DFT results

[revTPSS] Y3Ag2Ir in P-3m1 (remark: doubtful: it includes the strain energy of another functional's geometry): enthalpy of mixing ΔH_mix from the Pm3̄m end members YIr and YAg = -28.24 meV atom⁻¹